DFT results

| Crystal | Symmetry | Case | Functional | Remark | Result |
|---|---|---|---|---|---|
| Sc3OsC4 | Immm | - | TASK | not checked against measurements; the lattice has imaginary phonons at 295 K in one or more functionals | spin-summed Fermi surface area 16.9 Å⁻²; ⟨vF⟩ 5.02 ×10⁵ m/s; electronic density of states at the Fermi energy, N(EF) 0.253 states/(eV atom) |
| atomic I adsorbed on Ru/Si-terminated CsCl-type RuSi(110) precovered with 14.4 Si per nm² | - | surface cell area 0.97 nm² | rev-vdW-DF2 | the surface itself rearranges | shortest I–Si bond length between adsorbate and surface 2.52 Å |
| O2 adsorbed on bare NiO(100) | - | coverage 0.73 per nm², intact | r2SCAN+rVV10 | no Hubbard U | adsorbate charge state from Bader charge analysis (net charge, electron gain negative) -0.20 e; ΔE_vac on adsorption 0.13 eV; absolute net spin population of the adsorbate from Hirshfeld analysis 1.63 μB |
| BaF2 | Fm-3m | cubic fluorite, shear plane (001), shear direction [110], all other σij = 0 | HSE06 on r2SCAN geometries | past the first instability in r2SCAN; on a coarse k-mesh that may miss the band edges | band-gap energy at the highest point of the r2SCAN stress–strain curve 8.46 eV |